Computed values

AlCTi2 (P6_3/mmc), migration of the Pt interstitial; r2SCAN (remark: not checked against measurements); migration barrier within the (001) plane 0.46 eV; upper bound on the migration barrier for three-dimensional diffusion 9.30 eV; formation energy of the highest transition state for Pt migration, referenced to bulk Pt -0.47 eV
gallium(III) arsenide (GaAs) (F-43m), Te substituting for As at the As core of an intrinsic (vacancy-type) Frank partial, Burgers vector 1/3⟨111⟩, line along ⟨110⟩, fault plane (111), lowest core structure found, one defect per 16.0 Å of line; HSE06 on r²SCAN geometries (remark: the same calculation in r2SCAN missed its lab check in Si; includes the potential of a charged line, which depends on the cell); Eb to the dislocation (Eb > 0 attractive), EF − E_VBM = 0.26 eV 0.64 eV; Eb to the dislocation (Eb > 0 attractive), EF − E_VBM = 1.22 eV 1.44 eV
BaF2 (Fm-3m), fluorite-type structure, in shear on (001) along [100], other stresses relaxed; PBEsol; Cauchy shear stress at 1.4% shear strain 0.37 GPa; Cauchy shear stress at 3.5% shear strain 0.91 GPa; Cauchy shear stress at 7% shear strain 1.81 GPa; Cauchy shear stress at 10.5% shear strain 2.73 GPa; Cauchy shear stress at 14% shear strain 3.62 GPa; Cauchy shear stress at 17.5% shear strain 4.50 GPa
clean Al(111), ordered monolayer of the alcohol C10H5F17O (R-OH → RO* + ½ H2, R = 1H,1H,2H,2H-perfluorodecyl), 2.42 molecules per nm², 1 per cell; r²SCAN+rVV10 on rev-vdW-DF2 geometries (remark: this kind of calculation missed its lab check; such changes were mostly too negative; a thicker slab binds a little more weakly); work function change upon coating -0.56 eV
hydroxylated (-111) surface of monoclinic HfO2 with 2.3 terminal and 2.3 bridging OH groups per nm², surface Hf atom (bonded to 6 O, and to N of the adsorbate; 1.5 Å below the adsorbate-free surface's top heavy atom) beside intact adsorbed HNEt2, coverage 0.76 per nm²; HSE06 ΔSCF on r²SCAN+rVV10 geometries (remark: its lab check passed, but had no case like this; its calibration, in a metal, may not carry over; less sure for a transition metal in a compound); Hf 4f7/2 BE (vs. E_vac of the adsorbate-free surface, one-point calibration to experiment) 21.49 eV
F-terminated m-ZrO2(-111) (18.0 F nm⁻²), ligand transfer F* + SiBr4 → Br* + SiFBr3, which hands Br to a top Zr atom (originally bonded to 5 F and 3 O), 1.33 nm² cell; ωB97M-V//r²SCAN+rVV10 (remark: not checked against measurements; the starting site has a lower form; the surface is metastable, as it has a lower form); adsorption energy before reaction (negative if bound) -0.56 eV; energy of the adsorbed products relative to the separated reactants, before desorption -0.27 eV; reaction energy from the separated reactants to the separated products, in the surface's lowest form found -0.11 eV
amorphous SiO2 with one OH group to six Si (modelled as Si36O75H6), reaction Si-O + H2S → Si-SH + H-O of one molecule with one Si-O bond, at one 1.61 Å bond picked as typical, with the attacked Si bonded to 4 O, and the leaving O to 2 Si at an angle of 150° to the bond, with the molecule beside it, before it reacts; r²SCAN+rVV10 (remark: the glass is a bond-switching model); net Bader charge of the silicon atom under attack 3.28 e; Bader charge on the leaving O atom -1.64 e; atoms-in-molecules (AIM) net charge of the molecule's sulfur 0.07 e; Bader charge q(H) of the transferred atom 0.00 e
a-Si3N4 slab carrying 4.3 F and 4.3 NH per nm² of surface, etch step (*N)2(*NH)SiF + HF(g) + HF(g) → (*N)(*NH)SiF2 + *NH + HF(g) (HF breaking the Si-N back bond (to *N), with a second HF as the proton's relay), at the Si that starts bonded to F at 1.59, N at 1.69, N at 1.80 and N at 1.84 Å, whose 1.80 Å bond breaks, 1.16 nm² cell; r²SCAN+rVV10 (remark: one patch of a glass that a learned potential made; one site of one small amorphous model; the surface is metastable, as it has a lower form); transition-state Hirshfeld charge of the reacting silicon atom 0.57 e
aqueous conversion of [Cd(C2H8N2)2(H2O)2]²⁺ (octahedral, singlet, ligand bound by 4 amine N) to [Cd(C2H8N2)2(H2O)]²⁺ (square pyramidal, singlet, ligand bound by 4 amine N), balanced by liquid water; ligand, in any protonation state: ethylenediamine; ωB97M-V/SMD//B3LYP-D4 with 12 explicit outer waters and a learned potential's vibrations (remark: not checked against measurements; unsure by about 10 kJ/mol); standard free energy change ΔG° at 25 °C 7.0 kJ/mol
diamond(100)-(2×1), with one H on each dimer atom, after adsorbing 7.9 O per nm², 1.01 nm² cell; r²SCAN+rVV10; mean net atomic charge (Bader) before modification, surface C that gains 1 added O neighbors 0.01 e; mean net atomic charge (Bader) after modification, surface C with 1 added O neighbours 0.51 e; average backbond length to C before the modification for surface C bound to 1 of the added O (intact backbonds only) 1.566 Å; average length of the unbroken C–C back bonds after surface modification, for surface C atoms with 1 added O attached 1.570 Å
titanium disilicide (TiSi2) (Cmcm), isolated 2.25 nm thick (010) slab, 16 atomic layers, both faces Si-terminated and cut 1.99 Å above the next Ti layer; PBEsol on rescaled r²SCAN geometries (remark: not checked against measurements); per-atom excess energy E_exc vs. bulk (0 K, extra atoms vs. diamond Si) 0.133 eV/atom; surface energy per nominal area at 0 K (excess atoms referenced to diamond-cubic Si) 1.72 J/m2
lone Zn adatom on F/Si(111) with every first-layer Si atom bearing one F; transition-state theory on r²SCAN+rVV10 (remark: this method missed its lab check on barriers; an idealized termination; the prefactor is assumed, and may be tenfold off; only a scale, as the barrier is under 3 kT); adatom hop rate per path along the easy diffusion direction at 25 °C 3.6e+12 s⁻¹; adatom hop rate per path along the easy diffusion direction at 100 °C 5e+12 s⁻¹; adatom hop rate per path along the easy diffusion direction at 250 °C 8e+12 s⁻¹; adatom hop rate per path along the easy diffusion direction at 400 °C 1.1e+13 s⁻¹